Simulation summary

| Crystal | Space group | Method | Long-wave birefringence by independent particles | Long-wave refractive index by independent particles |
|---|---|---|---|---|
| triclinic potassium niobium chloride KNb<sub>2</sub>Cl<sub>11</sub> | P-1 | r2SCAN+rVV10 with independent particles and HSE06's gap, at long wavelengths | 0.086 | 2.05 |
| orthorhombic strontium tin telluride Sr<sub>3</sub>SnTe<sub>4</sub> | Fmm2 | r2SCAN+rVV10 with independent particles and HSE06's gap, at long wavelengths | 0.182 | 2.82 |
| monoclinic hafnium zirconium oxide HfZrO<sub>4</sub> | P2<sub>1</sub>/c | r2SCAN with independent particles and HSE06's gap, at long wavelengths | 0.111 | 2.04 |
| monoclinic BaAsS<sub>3</sub> | P2<sub>1</sub>/c | r2SCAN with independent particles and HSE06's gap, at long wavelengths | 0.064 | 2.25 |